With r²SCAN, we obtain for LaSc3Ag4 [P4/mmm, No. 123] an energy of formation of -0.22 eV per atom.
With r²SCAN, we obtain for SrSc(PO4)2 [C2/m, No. 12] a plasma frequency of 1.16 eV, a rms Fermi velocity of 1.60 ×10⁵ m/s, a resistivity times mean free path of 60.2 ×10⁻¹⁶ Ω m², a lowest plasma frequency of 0.69 eV, a highest plasma frequency of 1.48 eV and a resistivity times mean free path along best axis of 36.8 ×10⁻¹⁶ Ω m².
With HSE, we obtain for Tl2SrCrCl6 [P-1, No. 2] a computed least direct gap of 3.29 eV and a computed band gap with spin-orbit coupling of 3.15 eV.
With r²SCAN, we obtain for ScZr2InC [P4/mmm, No. 123] a resistivity times mean free path along worst axis of 18.5 ×10⁻¹⁶ Ω m².
Calculations on Tl2SrFeCl6 [P21/c] with r²SCAN+U+rVV10 yield a nearest neighbours (Fe–Cl) of 2.47 Å, a nearest neighbours (Sr–Cl) of 2.84 Å and a nearest neighbours (Tl–Cl) of 3.15 Å.
Calculations on Ag2CuSbSe4 [I-42m] with r²SCAN+rVV10 yield a bulk modulus of 57 GPa.
With r²SCAN, we obtain for Mn4CoPt15 [P4/mmm] an electrons per atom (filled shells, Mn 3d) of 5.5, a band centre from the Fermi level (filled shells, Mn 3d) of -2.87 eV, an electrons per atom (filled shells, Co 3d) of 7.5, a band centre from the Fermi level (filled shells, Co 3d) of -3.01 eV, an electrons per atom (filled shells, Pt 5d) of 9.0 and a band centre from the Fermi level (filled shells, Pt 5d) of -3.50 eV.
With r²SCAN, we obtain for CaRhAuGa2 [P4/nmm, No. 129] a width of hyperbolic range of 0.00 eV and a mean interband ε2 from 800 to 2500 nm of 41.
Calculations on BaZn4Ga2 [Cmmm, No. 65] with r²SCAN yield an energy of formation of -0.25 eV per atom.
With r²SCAN, we obtain for LiSr2PtN2 [Pmmm, No. 47] a permittivity at 633 nm (ε1) of 3.9 and a permittivity at 633 nm (ε2) of 2.5.
With HSE, we obtain for Cs2TlVI6 [C2/m, No. 12] a computed least direct gap of 1.86 eV and a computed band gap with spin-orbit coupling of 1.73 eV.
With r²SCAN+rVV10, we obtain for K6SnBr8 [R-3, No. 148] a mean electron mass of 2.20 electron masses.
Calculations on K3NaRu2O8 [C2/c, No. 15] with r²SCAN yield a mean Bader charge (K) of 0.87 e, a mean Bader charge (Na) of 0.90 e, a mean Bader charge (Ru) of 2.07 e and a mean Bader charge (O) of -0.96 e.
With r²SCAN+rVV10, we obtain for tribarium diantimonide (Ba3Sb2) [R-3c, No. 167] an electrons per atom (filled shells, Ba 5p) of 6.0, a band centre from the valence band top (filled shells, Ba 5p) of -13.27 eV, an electrons per atom (filled shells, Sb 5s) of 1.8, a band centre from the valence band top (filled shells, Sb 5s) of -7.40 eV, an electrons per atom (filled shells, Sb 5p) of 5.0 and a band centre from the valence band top (filled shells, Sb 5p) of -0.57 eV.
With r²SCAN, we obtain for LiYCu2P2 [P-3m1] a colour CIELAB (L*) of 71, a colour CIELAB (a*) of 2, a colour CIELAB (b*) of 0.00 and a colour CIELAB (C*) of 2.
With r²SCAN, we obtain for Pt4Au5 [I4/mmm, No. 139] an absorption of a small sphere in water (400 to 700 nm) of 18 μm²/μm³ and an absorption of a small sphere in water (700 to 1350 nm) of 3.9 μm²/μm³.
With r²SCAN, we obtain for rock-salt GaTe [Fm-3m] an interband ε2 (3 eV) of 12 and an interband ε2 (5 eV) of 4.5.
With r²SCAN, we obtain for CaPd3Bi2 [C2/m, No. 12] an interband ε2 (0.5 eV) of 70, an interband ε2 (0.75 eV) of 39, an interband ε2 (1 eV) of 26, an interband ε2 (1.25 eV) of 25, an interband ε2 (1.5 eV) of 19 and an interband ε2 (2 eV) of 13.
With r²SCAN, we obtain for MgZn [Cmcm] a permittivity at 633 nm (ε1) of -26 and a permittivity at 633 nm (ε2) of 32.
With r²SCAN+rVV10, we obtain for Tl2PmTbSe4 [P2/m, No. 10] a band centre from the valence band top (filled shells, Se 4p) of -2.62 eV.
With r²SCAN+SOC, we obtain for K4MgBr6 [R-3c] a valence spin splitting of 0.00 meV, a valence spin splitting coefficient α of 0.00 eV Å, a conduction spin splitting of 0.00 meV and a conduction spin splitting coefficient α of 0.00 eV Å.
With r²SCAN+rVV10, we obtain for Ag2SbTe5 [P-1] a mean Bader basin volume (Ag) of 23.4 Å³, a mean Bader basin volume (Sb) of 26.4 Å³ and a mean Bader basin volume (Te) of 31.6 Å³.
In experiments on SnS (Pnma), the electron mass is 0.45 m_e (density-of-states, approximate). In experiments on SnS (orthorhombic, Pnma), the electron mass is 0.45 m_e (density-of-states). With r²SCAN+rVV10, we obtain for tin monosulfide (SnS) [I4/m, No. 87] an electron mass (in the ab plane) of 0.63 m_e and an electron mass (along c) of 0.62 m_e.
Calculations on vanadium monotelluride (VTe) [P4/nmm, No. 129] with r²SCAN yield a mean spins with what they induce (V) of 1.81 μB.